Q: What does GGA-PBEsol give for a neutral N interstitial in Ag4Al7 (P1) (33-atom cell, Al-rich)?
A: The formation energy is -0.7 eV.

Task: estimate the HSE result for the (110) surface of Mg1 Se2 Zn1 (I-42d, #122) (t_film = 8.2 Å).
Answer: ionization potential 6.7 eV

Task: estimate the r²SCAN result for Hf4 Ti1 Zn5 (P4/mmm, #123).
Answer: lattice constant a 3.243 Å, lattice constant c 16.30 Å, density 10.54 g/cm³, mean distance to the nearest neighbour 2.799 Å and shortest distance between two atoms 2.720 Å

Q: What does r²SCAN give for the (001) surface of scheelite LuNbO4 (I41/a) (10.7 Å film)?
A: The ionization potential is 7.7 eV.

Task: estimate the r²SCAN+SOC result for the (100) surface of Pt4Au (I4/m) (9.4 Å film).
Answer: density of states within about 0.2 eV of the Fermi level 1.367 states/eV per atom

Task: estimate the HSE result for the (10-10) surface of Mg2 Mn1 Pd3 (P-3m1, #164) (t_film = 11.4 Å) (remark: not the ground state).
Answer: work function 3.9 eV

Q: What does LDA give for the (001) surface of Al1 Ti2 (Pnma, #62) (t_film = 12.6 Å)?
A: The density of states within about 0.2 eV of the Fermi level is 0.957 states/eV per atom.

Q: What does r²SCAN give for Au_Ru in modified-fluorite ruthenium dioxide (1/16 substitution)?
A: The substitution energy is 3.7 eV.